{"formula": "freestanding (101)-oriented ZrO₂ thin film 12 cation layers thick, cut from the ferroelectric orthorhombic Pca2_1 phase", "case": "without surface passivation, polar axis along [001], surfaces designated by the film's polarization as cut", "xc": "r²SCAN+rVV10", "remark": "not checked against measurements", "energy of the crystal that it was cut from relative to the bulk monoclinic (P21/c) phase [meV per cation]": 34.8}
{"formula": "freestanding (001)-oriented HfO₂ thin film 2 cation layers thick, cut from the ferroelectric orthorhombic Pca2_1 phase", "case": "without surface passivation, polar axis along [001], surfaces designated by the film's polarization as cut", "xc": "HSE06 on r²SCAN+rVV10 geometries", "remark": "not checked against measurements", "energy of the crystal that it was cut from relative to the bulk monoclinic (P21/c) phase [meV per cation]": 72.4}
{"formula": "freestanding (101)-oriented Hf₀.₅Zr₀.₅O₂ thin film 8 cation layers thick, cut from the ferroelectric orthorhombic Pca2_1 phase", "case": "polar c axis, alternating Hf/Zr planes, 2 × (F⁻ added to the positive face, O → F on the negative face) per 37 Å² surface cell", "xc": "r²SCAN on r²SCAN+rVV10 geometries", "remark": "not checked against measurements", "energy of the crystal that it was cut from relative to the bulk monoclinic (P21/c) phase [meV per cation]": 54.6}